Within LDA against the same mixture relaxed again, Lu14Si14O47 (space group Cm) (compare: mixture) is found to have a LDA decomposition energy (compound minus competing-phase mixture) of 37 meV/atom.
Within LDA against the same mixture, Mg2Sc (space group P-3m1, trigonal) (compare: mixture) is found to have a LDA decomposition energy (compound minus competing-phase mixture) of 33 meV/atom.